When nickel orthotitanate (Ni2TiO4) (space group Fd-3m, #227) is calculated with LDA, the maximum spin magnetic moment on a single atom is 1.479 μB.

We ran PBE+D3 on a (010) slab of Mg4CdO5 (space group Immm, #71) (6.6 Å thick film) and found that its ionisation energy is 4.86 eV.

We ran PBE on a substitutional iodine impurity at the sulfur site (IS) (next to 1 Pt and 2 Zr) in a sheet of ZrPtS2Se2 (with 25% iodine) (remark: doubtful) and found that its total spin moment m_s of the cell is 0.124 μB and its maximum spin magnetic moment on a single atom is 0.028 μB.

We ran HSE06@PBE on a 2D slab of tetragonal lead monoxide (2-layer slab) and found that its ionisation energy is 5.02 eV.

When the (0001) surface of Mo3Sn (space group P63/mmc) (9.3 Å film) is calculated with WC, the D(E) averaged from about 0.2 eV below to about 0.2 eV above E_F is 0.470 states/eV per atom.

We ran r2SCAN+D3(BJ) on B4N3P (space group R-3m, #166) and found that its theoretical lowest direct band-gap energy E_dir is 3.212 eV.

We ran vdW-DF-C09 on a 2D slab of MgZnI4 (space group P2/m, #10) (1 monolayer) and found that its theoretical E_gap is 2.17 eV.

When a (110) slab of inverse Heusler Mn2RuSi (8.1 Å thick film) is calculated with PBE (remark: doubtful), the D(E) averaged from about 0.2 eV below to about 0.2 eV above E_F is 0.885 states/eV per atom, the spin polarisation near the Fermi level is 17.44 % and the maximum spin magnetic moment on a single atom is 2.864 μB.